Simulation summary

the reaction SiClF2* → SiF2* + Cl* on Si-terminated TaSi2(10-12) was studied in RPBE//rev-vdW-DF2 (remark: not checked against measurements), where its reaction energy (each species adsorbed separately) equals 0.01 eV.

the reaction 5 TaF5(g) + 37/8 Si2Cl6(g) + 111/8 H2(g) → Ta5Si3(s) + 25/4 SiF4(g) + 111/4 HCl(g) was studied in r2SCAN+rVV10//rev-vdW-DF2 (remark: this method missed its lab check, putting depositions too far uphill), where its electronic reaction energy equals 10.27 eV, its reaction free energy with each gas at 1 bar (200 °C) equals 3.66 eV, its reaction free energy with each gas at 1 bar (300 °C) equals 2.28 eV and its reaction free energy with each gas at 1 bar (400 °C) equals 0.92 eV.

Within ωB97X-D3(BJ), gaseous PH(CF3)⁻ (singlet, anion of: hydrido(trifluoromethyl)phosphorus) is found to have a zero-point energy of 0.582 eV, a lowest harmonic wavenumber of 208 cm-1 and a highest harmonic wavenumber of 2372 cm-1.

Within PBEsol, Cu_4 on bare Si(100)-p(2×2) with tilted (buckled) dimers (unreacted with the surface) (remark: the same calculation in r2SCAN+rVV10 missed its lab check; an atom lies within the surface) is found to have an energy of the heaped or upright form less the flat-lying form of 0.15 eV.

Within r2SCAN+rVV10, Zn-doped, O-deficient anatase TiO₂ (2 Zn_Ti + 2 V_O in 8 f.u.) (lowest arrangement found, stress-free, space group P21, the ideal anatase cell's axes a ≤ b) (remark: not checked against measurements; the anatase cell is probably only metastable; the anatase cell is partly reconstructed) is found to have a lattice constant a of 3.384 Å, a lattice constant b of 3.845 Å, a lattice constant c of 10.242 Å, a volume per formula unit of 33.31 Å³ and a largest deviation of a cell angle from 90° of 1.5 degrees.

Within r2SCAN on HSE06 geometries, Au_{Si} in alpha-quartz SiO₂ (charge +1, spin 1, about C1 symmetry, nucleus: Au with 4 O at 1.87 to 1.89 Å, part of the defect and with the most spin) is found to have a net spin on the atom (in its Voronoi cell) of 0.401 electrons.

*CH₂C(CH₂)N → *CH₂CN + *CH₂ on NiSi(111) (Ni/Si-terminated, Si precoverage 13.0 nm⁻²) (1.16 nm² cell) was studied in optB88-vdW//rev-vdW-DF2 (remark: not checked against measurements), where its reaction energy (each species adsorbed separately) equals 0.11 eV.

gaseous Mo(PhEt) (name: (ethylbenzene)molybdenum) was studied in ωB97X-D3(BJ), where its shortest Mo-C distance (center to ligand) equals 2.153 Å and its longest Mo-C distance (center to ligand) equals 2.159 Å.

W(C₂H₅)F(a) → W(C₂H₅)(a) + F(a) on the W(110) facet was studied in rev-vdW-DF2 (remark: this method puts whole depositions too far uphill), where its reaction energy (each species adsorbed separately) equals 0.82 eV.

the aqueous cleavage of the Si-O bond of Si(OH)2-O in the ring Si(OH)2O(SiH2O) (a cluster model of strained SiO2) by HF with H3O⁺ (3 further explicit waters, etchant at 1 mol/L, its parts already together, associative path) was studied in r2SCAN-D4/SMD//B3LYP-D4 (remark: this method missed its lab check), where its Gibbs energy barrier at 25 °C (largest rise from the reactants or any minimum reached first) equals 32.4 kJ/mol and its log10 of the Eyring rate per bond in s⁻¹ (25 °C, 1 mol/L of preassociated etchant) equals 7.1.

Within RPBE//rev-vdW-DF2, the reaction SiCl* + H* → HCl* + Si* on Ru/Si-terminated CsCl-type RuSi(110) is found to have an activation barrier from the separately adsorbed reactants of 1.67 eV.

CH₂OH(a) → HCHO(a) + H(a) on the Co(0001) facet was studied in harmonic transition-state theory on optB88-vdW//rev-vdW-DF2 (remark: the same calculation in rev-vdW-DF2 missed its lab check on barriers), where its log10 of the forward rate constant in s⁻¹ (200 °C) equals 7.5, its log10 of the forward rate constant in s⁻¹ (300 °C) equals 8.4, its log10 of the forward rate constant in s⁻¹ (400 °C) equals 9.1 and its log10 of the backward rate constant in s⁻¹ (300 °C, per site at unit coverages) equals 3.7.

HfCl4 adsorbed on a full inhibitor layer of acetic acid (bound by AcOH → C2H3O2* + H*; 3.2 per nm²), less one molecule per cell, on pristine C54-TiSi₂(001) (1.57 nm² cell, gas at 10 Pa) was studied in transition-state theory on rev-vdW-DF2//r2SCAN+rVV10 (remark: not checked against measurements; the slab has a lower form; with estimated vibrations), where its log10 of the equilibrium fractional coverage by the intact molecule, ignoring reactions (250 °C) equals 0.0.

Within LAK on r2SCAN geometries, an In atom (bonded to 5 O; 3.71 Å from the defect) at interstitial H (charge -1; as a hydroxyl; nearest metals Zn at 2.2 Å, In at 2.4 Å, In at 2.6 Å, Ga at 2.7 Å and Zn at 3.2 Å) in amorphous In-Ga-Zn-O (In:Ga:Zn = 4:1:1) (remark: such values missed their lab check, which had only other elements; a learned potential made the glass; the structure isn't a minimum in HSE06; metals trap two of the electrons, and in HSE06 such forms are almost never as stable as charge +1; includes a lasting rearrangement of the glass) is found to have a quadrupole coupling C_Q of ¹¹⁵In of -66 MHz.

a three-layer WSe₂/MoSe₂/WSe₂ vdW heterostack with stacking order AbA-BcB-CbC (lowest layer first) (sites lettered from the bottom, anions in capitals, strained to a common lattice) was studied in LDA (remark: not checked against measurements), where its valence band maximum relative to the vacuum above equals -5.175 eV and its conduction band minimum relative to the vacuum above equals -4.162 eV.

The reaction WF6 → WF5* + F* at a full inhibitor layer of bis(dimethylamino)dimethylsilane (bound by SiMe2(NMe2)2 → SiC4H12N* + C2H6N*; 1.1 per nm²) on TiN (100), bare (1.78 nm² cell) was studied in optB88-vdW//r2SCAN+rVV10 (remark: not checked against measurements), where its transition-state energy (relative to the separated reactants) equals -2.38 eV, its activation barrier (from the adsorbed state) equals 0.65 eV, its shift of the transition-state energy by the inhibitor (inhibited less uninhibited surface, each at its best site) equals 0.27 eV and its reaction energy (from the separated reactants to the adsorbed products) equals -4.04 eV.